First-principles data

At the GLLB-SC level, As2S2Se (P21/c) shows a conduction-band effective mass of 0.60 m_0.

According to r2SCAN meta-GGA, Mg2Cd4Se2S3Te (Cm) has a conduction-band effective mass of 0.16 m_0.

According to HSE06 hybrid DFT, ZrMnIrSi (F-43m) (remark: doubtful) has a conduction-band effective mass of 0.36 m_0.

According to DFT (PBEsol), Cs2AlH3F2 (Amm2) has a conduction-band effective mass of 0.73 m_0.

At the vdW-DF2 level, Ca2Ti2SnO8 (#12) (remark: doubtful) shows a conduction-band effective mass of 2.28 m_0.

According to rev-vdW-DF2, ScGeSbTe4 (#8) (remark: doubtful) has a conduction-band effective mass of 0.24 m_0.

According to DFT (PBEsol), MgSbSe2I (C2/m) has a conduction-band effective mass of 0.26 m_0.

At the r2SCAN meta-GGA level, AuCoS2 (#166) shows a conduction-band effective mass of 0.50 m_0.

According to rVV10, a sheet of CrGaSe3 (P21/m) (1 layer) has a conduction-band effective mass of 0.36 m_0.

According to r2SCAN meta-GGA, NaSr4Ta3O12 (#229) has a conduction-band effective mass of 0.77 m_0.

At the rVV10 level, InGaSSe (#156) (remark: doubtful: the gap is so narrow that the bands may be inverted) shows a conduction-band effective mass of 0.18 m_0.

According to HSE06 hybrid DFT, a two-dimensional structure of Ag2WSe4 (#121) (1 ML) has a conduction-band effective mass of 1.89 m_0.

At the DFT (PBEsol) level, Ca3SnSe4 (#221) (remark: doubtful: the gap is so narrow that the bands may be inverted) shows a conduction-band effective mass of 0.06 m_0.

At the r2SCAN+D4 level, a two-dimensional structure of 4H-cadmium bromide (1 ML) shows a conduction-band effective mass of 0.38 m_0.

According to r2SCAN+SOC, MgSnGe2O6 (#146) has a conduction-band effective mass of 0.35 m_0.

At the DFT-LDA level, In2Al4Te5Se (Cm) shows a conduction-band effective mass of 0.26 m_0.